| Formula | Space group | System | Theory | Remark | Result |
|---|---|---|---|---|---|
| monoclinic Mg$_6$TeSe$_5$ | #12 | - | HSE12 | - | volume 21.3 Å³/atom |
| trigonal Ti-Nb-Ru-Al compound Ti$_2$NbRu$_6$Al$_3$(10-10) | #164 | slab thickness = 7.4 Å | HSE06 | doubtful: it includes the strain energy of another functional's geometry | surface energy 3.00 J/m2 |
| rhombohedral Ti$_7$C$_3$N$_4$ | #166 | - | r²SCAN | - | density of states within about 0.4 eV of the Fermi level 0.320 states/eV per atom |
| LuBiO3 | Pnma | - | PBEsol | - | mean electron effective mass 0.69 m_e |
| LiSr3IrO6 | R-3c | Ru substituting for Ir, 1 in 4 | r²SCAN | - | lattice constant a 9.633 Å; lattice constant c 11.11 Å; mean distance from the doped site to its 6 nearest neighbours 1.967 Å; change in volume per atom 0.014 % |
| tetragonal Cr-Cu-Al compound CrCuAl$_2$ | #123 | substitutional vanadium on the Cr site, site fraction 1/8 | PBEsol | - | lattice constant a 3.908 Å; lattice constant c 3.373 Å; mean distance from the doped site to its 12 nearest neighbours 2.659 Å; change in volume per atom 0.544 % |
| tetragonal Nb-V-Mn compound NbV$_4$Mn$_5$ | #123 | - | r²SCAN | - | lattice constant a 2.893 Å; lattice constant c 14.52 Å; density 7.808 g/cm³; mean distance to the nearest neighbour 2.496 Å; shortest distance between two atoms 2.479 Å |
| monoclinic Pb$_4$Sn$_4$S$_4$Te$_3$Se | #8 | - | LDA | - | mean electron effective mass 0.14 m_e |